Simulation summary

Within r2SCAN+rVV10, NiCp2 adsorbed on bare W(110) (molecular adsorption, coverage 0.88 nm⁻²) (remark: partly dissociated, with a bond stretched by over 18%) is found to have a shortest bond from adsorbate Ni to surface W of 2.39 Å, a shortest bond from adsorbate C to surface W of 2.19 Å, a shortest bond from adsorbate H to surface W of 2.09 Å, a largest change in Ni-C bond length on adsorption of 1.192 Å, a largest change in C-C bond length on adsorption of 0.103 Å and a largest change in C-H bond length on adsorption of 0.055 Å.